{"formula": "Sr2CuF8", "sg": "P-1, No. 2", "xc": "r²SCAN", "Nv at 300 K [cm^-3]": 5.1e+20, "separation of the two highest valence bands in the VBM spin channel [eV]": 0.17, "ΔE to VB top of opposite spin [eV]": 0.10}
{"formula": "Eu2W3O12", "sg": "C2/c, No. 15", "xc": "r²SCAN", "depth of the opposite-spin VBM below the overall VBM [eV]": 0.17, "energy of the other spin channel's band edge above the conduction band minimum [eV]": 3.56}
{"formula": "Rb8Au2HgO", "sg": "P-1", "xc": "r²SCAN", "ρλ along the worst axis [×10⁻¹⁶ Ω m²]": 124}
{"formula": "Ba5Zn4", "sg": "C2/m", "xc": "r²SCAN", "barium 5p occupation number per atom": 6.0, "mean energy of the filled barium 5p states measured from the Fermi level [eV]": -14.32, "zinc 3d occupation number per atom": 10, "mean energy of the filled zinc 3d states measured from the Fermi level [eV]": -7.06}
{"formula": "Fr2PtS2", "sg": "Immm, No. 71", "xc": "r2SCAN+rVV10", "hole effective mass along the a axis [m_e]": 0.83, "b-axis hole mass mh,b [m_e]": 0.98, "hole effective mass along c [m_e]": 1.4}
{"formula": "Ir4Ag2B3", "sg": "Amm2, No. 38", "xc": "r²SCAN", "mean atomic volume [Å3/atom]": 13}
{"formula": "SrCu2Sb2O4Se2", "sg": "I4/mmm, No. 139", "xc": "r2SCAN+rVV10", "hyperbolic bandwidth [eV]": 0.41, "avg. Im ε_inter for λ from 800 to 2500 nm": 7.5}
{"formula": "CrPt6Ag", "sg": "P4/mmm, No. 123", "xc": "r²SCAN", "plasma frequency [eV]": 4.38, "vF,rms [×10⁵ m/s]": 3.36, "figure of merit ρ0λ [×10⁻¹⁶ Ω m²]": 9.47, "minimum plasma frequency [eV]": 3.85, "largest principal value of ωp [eV]": 4.62, "ρλ along the most favorable axis [×10⁻¹⁶ Ω m²]": 8.54}